Simulation summary

GaN(101̄0) with each surface Ga terminated by one F and each surface N by one H, etch step *NH + HF(g) → F (on 1 Ga) + *NH-H (HF splitting its H-F bond), simulation box with 0.99 nm² in-plane area
functional: r2SCAN+rVV10
remark: charges from the smooth valence density
net Bader charge on the Ga atom involved in the reaction at the transition state: 1.77 e
net Bader charge on the N atom involved in the reaction at the transition state: -1.58 e
net Bader charge on the F atom involved in the reaction at the transition state: -0.74 e
net Bader charge on the H atom involved in the reaction at the transition state: 0.61 e